DFT results

Within r2SCAN+SOC, the (110) tetragonal Ti4AuIn3 surface (space group P4/mmm) (thickness t = 10.4 Å) is found to have an electron work function of 4.17 eV.
The point defect Se(S) in monoclinic InSbS (space group C2/m) (sublattice concentration 1/12) was studied in HSE06+D3(BJ), where its theoretical max. energy gap near EF equals 1.454 eV and its theoretical energy gap between occupied and unoccupied states equals 1.454 eV.